DFT results

optB88-vdW run on Mg2Mo3O8 (P63mc), La substituting for Mo, 1 in 6 (remark: doubtful: it includes the strain energy of another functional's geometry) finished: substitution energy = -0.38 eV
PBEsol run on Pt5InBi (P4/mmm), Sb substituting for Bi, 1 in 4 finished: substitution energy = -0.85 eV
HSE06 run on MgO (magnesium oxide) (Ibam, #72), O-site F (site 1 of 3), 1 in every 24 substituted (remark: doubtful: it includes the strain energy of another functional's geometry) finished: substitution energy = 1.62 eV
HSE06 run on FrAlGe (francium aluminum germanide) (P4/nmm, #129), Ge-site Si, 1 in every 8 substituted (remark: doubtful: it includes the strain energy of another functional's geometry) finished: substitution energy = 0.36 eV
AM05 run on FeCoAs (iron cobalt arsenide) (P-62m, #189), Fe-site Ru, 1 in every 9 substituted (remark: doubtful: it includes the strain energy of another functional's geometry) finished: substitution energy = 0.18 eV
HSE06 run on Mo3VS3Te5 (P1, #1), Mo-site W (site 1 of 3), 1 in every 6 substituted (remark: doubtful: it includes the strain energy of another functional's geometry) finished: substitution energy = 0.38 eV
MACE-MPA-0 (machine-learned potential) run on intermetallic PtPdCuSn (I-4m2, #119), Pt-site Ni, 1 in every 8 substituted finished: substitution energy = 0.57 eV
LDA run on Y2TeSe (P4mm), I substituting for Te, 1 in 8 (remark: doubtful: it includes the strain energy of another functional's geometry) finished: substitution energy = 0.78 eV
optPBE-vdW run on chalcopyrite AgAlS2 (I-42d), Cd substituting for Ag, 1 in 8 (remark: doubtful: it includes the strain energy of another functional's geometry) finished: substitution energy = 0.83 eV
rVV10 run on TiSnPt2S8 (titanium tin platinum sulfide) (P2/m, #10), Pt-site Rh (site 1 of 2), 1 in every 4 substituted finished: substitution energy = 0.18 eV
HSE06 run on alpha-Cs2CdI4 (P21/m, #11), Cd-site Ca, 1 in every 4 substituted (remark: doubtful: it includes the strain energy of another functional's geometry) finished: substitution energy = -2.50 eV
r2SCAN run on enargite-type Cu3PSe4, Cu-site Te (site 2 of 2), 1 in every 12 substituted finished: substitution energy = 2.35 eV
AM05 run on InSb-IV (Cmcm), Fe substituting for In (site 2 of 2), 1 in 12 (remark: doubtful: it includes the strain energy of another functional's geometry) finished: substitution energy = 1.80 eV
PBEsol run on huntite CaMg3C4O12, O-site P (site 2 of 3), 1 in every 24 substituted finished: substitution energy = 6.86 eV
SCAN+rVV10 run on Zr2TiGeO8 (I-4, #82), Ge-site Al, 1 in every 4 substituted (remark: doubtful: it includes the strain energy of another functional's geometry) finished: substitution energy = -1.26 eV
r2SCAN run on Li6UO6 (lithium uranium oxide) (R-3m, #166), O-site N, 1 in every 24 substituted finished: substitution energy = 5.54 eV